Computed values

Q: What does LAK on r²SCAN geometries give for an H atom (neighbours Zn at 1.61 Å (which has 2 O), Zn at 2.00 Å (4 O); nearest O at 2.47 and 2.80 Å) at an O vacancy with one H 2.2 Å away (charge -1; as H on metal; the missing O was bonded to 1 Ga and 2 Zn; the metals nearest to the vacant site are Zn at 1.6 Å, Ga at 1.7 Å, Zn at 1.7 Å, Zn at 2.7 Å and Zn at 3.3 Å) in InGaZnO4 (amorphous) (remark: such values missed their lab check, which had only other elements; a learned potential made the glass; it may ionize in a larger cell; metals trap two of the electrons, and in HSE06 such forms are almost never as stable as charge +1)?
A: The C_Q(²H) is 0.069 MHz and the quadrupolar asymmetry parameter ηQ is 0.07.

Q: What does ωB97M-V/SMD//B3LYP-D4 give for the aqueous cleavage of the Si-O bond of Si(OH)3-OZr(OH)3 (a cluster model of a silicate of Zr) by water (helped by H3PO4) (3 further explicit waters, etchant at 1 mol/L, associative path) (remark: this method missed its lab check; the change with temperature is unreliable; the metal has fewer neighbors than in many solids, so may react far more easily than its film; the metal may hold too few waters; forms with a further bridge, which can be much lower, were left out)?
A: The per-bond log10 TST rate (rate in s⁻¹) for 1 M etchant at T = 80 °C is 0.9 and the per-bond log10 TST rate (rate in s⁻¹) for 1 M etchant at T = 160 °C is 3.0.

Q: What does ωB97M-V/SMD//B3LYP-D4 with 12 explicit outer waters give for the water-solvated [RuO(C3H2O4)(H2O)3] complex (octahedral, triplet, ligand bound by 2 carboxyl O; ligand, in any protonation state: malonate)?
A: The net IAO charge on the outer-sphere waters is 0.22 e.

Task: estimate the transition-state theory on r²SCAN+rVV10 result for the reaction Mg-O + NH3 → Mg-NH2 + H-O of one molecule with one Mg-O bond in amorphous phase of MgSiO3 (one representative site: d(Mg–O) = 2.19 Å, attacked Mg neighbors 6 O, leaving O neighbors 1 Si + 3 Mg, ∠Mg–O–X = 90°, 90°, 99° from this bond) (remark: not checked against measurements; a learned potential made the glass; other bonds change too; the search is unsure in glasses with a metal; leaves out any barrier to the bond's final parting; a higher saddle may lie on the way; no tunnelling or back reaction).
Answer: log10(r/s⁻¹) for the per-bond rate r at 400 °C and an equilibrium gas pressure of 1 bar -9.3 and log10(r/s⁻¹) for the per-bond rate r at 900 °C and an equilibrium gas pressure of 1 bar -3.1

Task: estimate the B3LYP-D4/C-PCM result for the aqueous cleavage of the Si-N bond of SiF3-NHBH2 (a cluster model of SiBN) by water (helped by H3PO4) (3 further explicit waters, etchant at 1 mol/L, associative path) (remark: this method missed its lab check; ωB97M-V's Si-N barriers are far below those from measured etch rates).
Answer: ΔG at 25 °C from the lower to the upper of the two points defining the ωB97M-V barrier 56.0 kJ/mol

Task: estimate the HSE06 ΔSCF on r²SCAN geometries result for an In atom (with a share of the trapped electrons; neighbours O at 2.08, 2.10, 2.14 and 2.25 Å; nearest metal In at 2.84 Å; 4.87 Å from the defect) at interstitial H (charge -1; as a hydroxyl; nearest metals In at 2.5 Å, In at 2.5 Å, Zn at 2.5 Å, In at 2.6 Å and In at 2.7 Å) in amorphous 5:1:3 indium-gallium-zinc oxide (remark: not checked against measurements; a learned potential made the glass; it may ionize in a larger cell; metals trap two of the electrons, and in HSE06 such forms are almost never as stable as charge +1; includes a lasting rearrangement of the glass; without the cell's charged background, about 0.2 eV higher per unit of positive charge).
Answer: In 3d core-level binding energy shift relative to the In average in the defect-free film -0.92 eV

Q: What does DFT-HSE06 give for Mn on the B site in cubic BN (charge +2, spin 1, about Td symmetry, nucleus: N with 3 B at 1.58 Å and 1 Mn at 1.73 Å, 1.73 Å from the atom with the most spin, mean of 4 alike)?
A: The ¹⁴N A-tensor eigenvalue of smallest magnitude is -1.04 MHz, the nitrogen-14 hyperfine interaction tensor eigenvalue with the middle absolute value is -1.04 MHz, the principal ¹⁴N hyperfine coupling constant of largest magnitude is -9.01 MHz and the core polarisation term of the ¹⁴N isotropic HFCC is 2.44 MHz.

Task: estimate the DFT-r2SCAN result for P on the N site neighboring S on the N site in Ga1 N1 (charge +1, C1 symmetry, local vibrational mode: the 2nd highest of 3, in a phonon gap).
Answer: fraction of the mode's kinetic energy localized on the defect's P atom 0.74, kinetic energy fraction of the mode localized on a Ga neighbor at 2.20 Å from the defect P 0.13, kinetic energy fraction of the mode localized on a Ga neighbor at 2.21 Å from the defect P 0.08 and inclination to the c axis of the motion of the phosphorus atom in the defect 42 °

Q: What does harmonic transition-state theory on rev-vdW-DF2 give for Al(CH3)3Cl(ads) → Al(CH3)3(ads) + Cl(ads) on Al-terminated NiAl(100) (remark: this method missed its lab check on barriers)?
A: The base-10 logarithm of the per-site reverse rate constant in s⁻¹ at 300 °C and unit coverages is 9.8.

Q: What does rev-vdW-DF2 give for the reaction ZrCl4* + AlCl3* → AlCl4* + ZrCl3* on Al-terminated D023-ZrAl3(110) (remark: a much lower path may exist; further bonds break past the saddle)?
A: The Zr-Cl separation at the saddle point for the dissociating bond is 3.18 Å, the Cl···Al distance in the TS geometry (bond making) is 2.59 Å, the abs(ν_imag) at the TS, rigid slab is 121 1/cm, the Bader charge on the adsorbate in the transition state (net) is -2.54 e and the ZPE(TS) − ZPE(reactant state) is -0.01 eV.

Q: What does r²SCAN+rVV10 give for a Se vacancy with added 2 F near the interface of amorphous Al2O3 on monolayer WSe2 (within 1L WSe2, 1.6 Å away from interface no. 1) (remark: one site in one model; includes a wider rearrangement of the stack; not checked against measurements)?
A: The total binding energy with respect to 2 isolated F atoms (positive = stable), with the charge state held at 0 is 9.84 eV, the total binding energy with respect to 2 isolated F atoms (positive = stable), with the charge state held at -1 is 9.97 eV, the binding energy (positive if bound) relative to 2 free F atoms (Fermi level at the VBM of monolayer WSe2) is 9.84 eV and the binding energy (positive if bound) relative to 2 free F atoms (Fermi level at mid-gap of monolayer WSe2) is 9.84 eV.

Task: estimate the DFT-r2SCAN result for an O atom (neighbours Zn at 1.94 Å (which has 4 O), Zn at 2.00 Å (4 O), In at 2.11 Å (4 O), In at 2.11 Å (6 O); 2.87 Å from the defect) at an O vacancy holding two H (charge 0; as two H on metals; the missing O was bonded to 1 In and 2 Zn; nearest metals Zn at 1.9 Å, In at 2.1 Å, Zn at 2.1 Å, Zn at 2.8 Å and Zn at 3.0 Å) in amorphous 5:1:6 indium-gallium-zinc oxide (remark: not checked against measurements; a learned potential made the glass; includes a lasting rearrangement of the glass; with the core hole its sign may differ).
Answer: initial-state O 1s binding energy relative to the average for oxygen in the defect-free film -0.30 eV and O 1s binding energy shift in the initial-state approximation, relative to the same atom without the defect -0.34 eV

Q: What does PBEsol + harmonic transition-state theory on rescaled r²SCAN geometries and vibrations give for C migration by the interstitial mechanism in Nb2N [P-31m] (at rest C takes a site of N and pushes that atom out, in the fastest direction, within the (001) plane, under 1 bar each of CH4 and H2, as if the solution stayed dilute and no compound formed) (remark: not checked against measurements; the lowest interstitial has a host atom off its site, which may take a high barrier to reach; in the undisturbed crystal it would dissolve less, bind to vacancies more strongly and perhaps move faster; reaching this path from the most stable site may cost more; beyond the dilute limit, so only a formal value)?
A: The log10 P (permeability in atoms/m/s, T = 100 °C) is -21.0, the log10 P (permeability in atoms/m/s, T = 400 °C) is 0.6 and the log10 P (permeability in atoms/m/s, T = 800 °C) is 10.9.

Q: What does DFT-PBEsol give for S migration by the interstitial mechanism in monoclinic ZrO2 [P21/c] (path: the lowest for long-range travel within one plane, charge +2) (remark: a rival form or path lies close; not checked against measurements)?
A: The pressure derivative of the migration barrier, dE_m/dP is 10.4 Å³, the slope of migration energy vs. tensile biaxial strain in the (001) plane is -61 meV/% and the strain coefficient of the migration energy under uniaxial tension along [100] is 37 meV/%.

Task: estimate the PBEsol on r²SCAN geometries result for interstitial F (2.4 Å into the electrode from the electrode's outer plane; nearest its centre are F at 0.0 Å, Ti at 2.1 Å and Ti at 2.2 Å) in a stack of m-phase ZrO2(010) film between TiN(001) contacts with 5.5 added oxygen atoms per square nanometer (remark: atoms' shifts narrowly missed their lab check; one small model of the interface; includes a wider rearrangement of the stack; atoms move off their sites).
Answer: initial-state Ti 2p binding energy shift due to the defect, for a single atom 2.1 Å from the defect centre -0.11 eV, initial-state Ti 2p core-electron binding energy shift (ΔCEBE) induced by the defect on one atom lying 2.2 Å from its centre, the lower in value of 2 classes at that radius -0.21 eV, initial-state contribution to the defect-induced Ti 2p binding-energy shift ΔEB of an individual atom 2.2 Å from the defect center (algebraically higher of 2 distinct shifts at that distance) -0.08 eV, initial-state Ti 2p core-electron binding energy shift (ΔCEBE) induced by the defect on one atom lying 2.5 Å from its centre, the lower in value of 2 classes at that radius -0.20 eV, initial-state contribution to the defect-induced Ti 2p binding-energy shift ΔEB of an individual atom 2.5 Å from the defect center (algebraically higher of 2 distinct shifts at that distance) -0.13 eV and initial-state N 1s binding energy shift due to the defect, for a single atom 2.5 Å from the defect centre 0.45 eV

Q: What does DD-PBE0 on HSE06 geometries give for W on the Si site in 3C-SiC (3C polytype, charge 0, spin 1, about Td symmetry, nucleus: Si with 4 C at 1.89 Å, 4.36 Å from the atom with the most spin, mean of 6 alike) (remark: the isotropic part lacks core polarization)?
A: The ²⁹Si isotropic hyperfine coupling constant is -1.20 MHz and the axial spin-dipolar term b of the ²⁹Si A-tensor (A∥ = a_iso + 2b) is -0.17 MHz.